Computed values

DD-PBE0 on HSE06 geometries gives the P-Mn pair (PN–MnGa) in wurtzite gallium nitride (charge +2, spin 1, about C3v symmetry, nucleus: Ga with 4 N at 1.93 to 1.95 Å, 5.77 Å from the atom with the most spin, mean of 6 alike) a quadrupole coupling eQVzz/h of ⁶⁹Ga of -5.96 MHz and a net spin on the atom (in its Voronoi cell) of 0.001 electrons.